[DFT-HSE06] Ga1 In1 Mg1 S1 Se2 Te1 (#1): crystal density = 4.455 g cm⁻³, average nearest-neighbor distance = 2.439 Å, a = 5.721 Å, lattice parameter b = 5.944 Å, lattice parameter c = 6.993 Å, ⟨d⟩ from the In site to its 4 NNs = 2.618 Å
[DFT-PBEsol] ZnWSe4 (Cc): crystal density = 6.981 g cm⁻³, average nearest-neighbor distance = 2.434 Å, a = 10.86 Å, lattice parameter b = 13.11 Å, lattice parameter c = 8.625 Å, interaxial angle β in the conventional cell = 118.9 deg
[DFT-r2SCAN] Pt2 Ti1 Y1 (#123): crystal density = 11.90 g cm⁻³, average nearest-neighbor distance = 2.796 Å, a = 3.218 Å, lattice parameter c = 7.102 Å, ⟨d⟩ from the Ti site to its 8 NNs = 2.693 Å
[DFT-r2SCAN] Ge6 Pb1 Si5 (#156): crystal density = 4.758 g cm⁻³, average nearest-neighbor distance = 2.430 Å, a = 3.976 Å, lattice parameter c = 19.97 Å, ⟨d⟩ from the Pb site to its 4 NNs = 2.633 Å